Computed values

We ran r2SCAN meta-GGA on Ce2YNi2Si2 (R-3m, rhombohedral) and found that its V_zz(Y) is -3.41 ×10²¹ V/m², its EFG asymmetry (Y) is 0.00, its V_zz(Ni) is 4.56 ×10²¹ V/m², its EFG asymmetry (Ni) is 0.00, its magnitude of e²qQ/h at the Ni site is 17.9 MHz and its maximum nickel nuclear quadrupole resonance (NQR) frequency is 8.93 MHz.

When Pd5AuAl (P4/mmm, tetragonal) is calculated with r2SCAN meta-GGA, the V_zz(Al) is -0.03 ×10²¹ V/m².

We ran r²SCAN+U on CuFe5O8 (F-43m, cubic) and found that its V_zz(Cu) is 0.00 ×10²¹ V/m².

We ran r2SCAN meta-GGA on ScNiIrZn (Pmmm, orthorhombic) and found that its V_zz(Sc) is 2.69 ×10²¹ V/m², its EFG asymmetry (Sc) is 0.18, its magnitude of e²qQ/h at the Sc site is 14.3 MHz, its maximum scandium nuclear quadrupole resonance (NQR) frequency is 3.06 MHz, its V_zz(Ni) is 2.91 ×10²¹ V/m² and its EFG asymmetry (Ni) is 0.51.